Calculated properties

Task: estimate the HSE06-D3(BJ)//r2SCAN+rVV10 with a ωB97M-V cluster correction result for the etch step (*Si)3Si(NH2) + H2O(g) → (*Si)2Si(NH2)(OH) + *SiH (H2O breaking the Si-Si back bond) on Si(111):H (1 H per top Si) (supercell cross-section 1.15 nm²) (remark: not checked against measurements).
Answer: initial-state adsorption energy Ead (negative for binding) -0.25 eV and product energy relative to the separated reactants -0.07 eV

Q: What does ωB97M-V//r2SCAN+rVV10 with a CCSD(T) cluster correction give for the reaction O-H* + SiMe2(NMe2)2 → O-SiMe2(NMe2)* + HNMe2 (first ligand exchange) on α-cristobalite SiO₂(101) terminated by 4.9 non-geminal single silanol groups per nm² (periodic surface cell, 1.63 nm²) (remark: not checked against measurements)?
A: The pre-reaction adsorption energy, negative when bound is -0.98 eV and the E_rxn (separated products vs. separated reactants) is -1.01 eV.